Calculated properties

| Compound | Space group | Case | Method | Result | experiment |
|---|---|---|---|---|---|
| tetragonal SnSiO₄ | #109 | - | HSE06@PBE | calculated band gap 4.39 eV | - |
| cassiterite (SnO₂) | - | (100)-oriented surface, t_film = 7.2 Å | hybrid DFT (HSE06) | electron affinity 6.04 eV | SnO2 (rutile, P42/mnm): electron affinity = 4.5 eV (approximate, from conduction band minimum versus vacuum) |